crystal  symmetry  functional  result
CaYAlO4  Aem2  r2SCAN  formation energy -3.5 eV per atom
wurtzite-stannite Cu$_{2}$MgSiS$_{4}$  -  HSE06  magnetic moment 0.0 μB per atom